{"compound": "Fe2Pd3Cu", "space_group": "P4/mmm", "method": "r2SCAN meta-GGA", "resistivity times mean free path along worst axis [×10⁻¹⁶ Ω m²]": 11.3, "spin polarisation of current [%]": 43}